Computed values

Ag3AuSe2 (space group I4132), P substituting for Se, 1 in 8 | LAK (remark: doubtful: it includes the strain energy of another functional's geometry) | substitutional energy 1.2 eV
orthorhombic Nb12MoAl3 intermetallic (space group Pmmm, no. 47), gallium substituting for aluminum (GaAl) (site 1 of 2), site fraction 1/6 | optB88-vdW (remark: doubtful: it includes the strain energy of another functional's geometry) | substitutional energy 0.0 eV
monoclinic H2NaO4S2 (space group C2, no. 5), selenium substituting for sulfur (SeS) (2-fold site), site fraction 1/8 | PET-OMat-S (machine-learned potential) | substitutional energy 0.2 eV
Co4N (space group Pm-3m), C substituting for N, 1 in 8 | PET-OMat-S (machine-learned potential) | substitutional energy 0.7 eV
AgSn2 (space group I4/mmm), Pb substituting for Sn, 1 in 18 | DFT-HSE06 | substitutional energy -0.1 eV
monoclinic Cd2MgSSe2 (space group Cm, no. 8), tellurium substituting for selenium (TeSe) (site 4 of 4), site fraction 1/12 | DFT-HSE06 (remark: doubtful: it includes the strain energy of another functional's geometry) | substitutional energy 0.7 eV
rhombohedral PbSnO3 (lead tin oxide) (space group R-3, no. 148), bismuth substituting for tin (BiSn), site fraction 1/8 | BEEF-vdW (remark: doubtful: it includes the strain energy of another functional's geometry) | substitutional energy 2.6 eV
alpha-MoNiO4, gallium substituting for nickel (GaNi) (site 1 of 2), site fraction 1/4 | DFT-r2SCAN | substitutional energy -0.6 eV
rhombohedral CaLa2HfO6 (calcium lanthanum hafnium oxide) (space group R3, no. 146), bismuth substituting for hafnium (BiHf), site fraction 1/4 | DFT-r2SCAN (remark: doubtful: two programs disagree under PBEsol) | substitutional energy 8.8 eV
monoclinic ordered Ge2.75Si0.25C (space group Pm, no. 6), boron substituting for carbon (BC) (site 1 of 4), site fraction 1/8 | vdW-DF-C09 (remark: doubtful: it includes the strain energy of another functional's geometry) | substitutional energy -1.4 eV
trigonal Al5As3BN3 (space group P3m1, no. 156), selenium substituting for arsenic (SeAs) (site 3 of 3), site fraction 1/12 | r2SCAN+SOC | substitutional energy -0.2 eV
KFeTi2O6 (space group C2/c), S substituting for O (site 3 of 3), 1 in 24 | r2SCAN+rVV10 (remark: not the ground state; doubtful: it includes the strain energy of another functional's geometry) | substitutional energy 2.9 eV